At the PET-MAD-S 1.6 (machine-learned potential) level, IrRhSn [Pnma] shows an isotropic aggregate VS of 1.940 km/s and a Debye temperature from elastic wave velocities of 259.1 K.
According to DFT-r2SCAN, an In-for-W substitution in W2C [P-31m] (1 of 18 replaced) has a lattice parameter along the a axis of 5.244 Å, a c-axis lattice parameter of 4.785 Å, a ⟨dNN⟩ (dopant site, 3-fold coordination) of 2.302 Å and a volumetric strain based on volume per atom of 1.529 %.